First-principles data

ordered Mg₀.₃₇₅Cd₀.₆₂₅Te (space group No. 6), neutral Mg vacancy (site 1 of 3), simulation box of 32 atoms; r2SCAN+D3(BJ)-ATM; total magnetization of the cell 2 Bohr magnetons; largest atomic spin magnetic moment 0.344 Bohr magnetons
copper metasilicate (space group No. 51), Li dopant on a Si site, with 25% lithium; r2SCAN+D3(BJ) (remark: not the ground state); a-axis length 8.010 Å; unit-cell parameter b 2.845 Å; c-axis lattice parameter 4.582 Å; mean distance between the dopant and its 4 nearest neighbours 1.806 Å; atomic volume change ΔΩ/Ω0 -7.110 %